Within DFT (PBEsol), ordered Cd0.875Zn0.125Se0.125Te0.875 (R3m) ((0001) plane strained biaxially by +2%, remaining dimensions unchanged) is found to have an energy relative to the unstrained structure of 7.452 meV per atom and an average in-plane normal stress (+ tensile, − compressive) of 1.812 GPa. C2CdN2 (P42/mnm) was studied in GLLB-SC, where its directionally averaged hole effective mass (harmonic mean) equals 1.238 m0. Within r2SCAN meta-GGA, Sr2LaWO6 (C2/m) (-0.5% isotropic strain within the (001) plane) is found to have a mean density of states in a window of roughly ±0.2 eV centred on E_F of 0.436 states/eV per atom, an energy relative to the unstrained structure of 0.427 meV per atom and an average in-plane normal stress (+ tensile, − compressive) of -0.796 GPa. Within HSE06 hybrid DFT, Cs2ScI5 (P4/mmm) (uniaxial [001] strain of -0.75%) is found to have a V/N of 52 A^3/atom.